First-principles data

Si(100)-(2×1) surface made up of H–Si–Si–NH$_2$ dimers with all NH$_2$ groups on one side of the row, band of the symmetric N-H stretch of weakly hydrogen-bonded NH2 bonded to Si (one mode per cell) at the reacting site after the step N-H* + MoO2Cl2 → N-MoO2Cl* + HCl, 1.2 nm² cell
functional: r²SCAN+rVV10
remark: not checked against measurements; this method's intensities are noisy on Si and Ge, and weak ones by twofold or more; the product may have lower forms
infrared intensity (per cell, field normal to the surface): 6.8 km/mol

low-cristobalite SiO$_2$(101) (single-silanol coverage: 4.9 nm⁻²), band of the bend of OH bonded to Si (one mode per cell) at the reacting site after the step O-H* + InMe3 → O-InMe2* + CH4, 1.6 nm² cell
functional: DFT-PBEsol
remark: not checked against measurements; the product may have lower forms; rough, from few k-points
infrared intensity (per cell, summed over both in-plane directions): 28 km/mol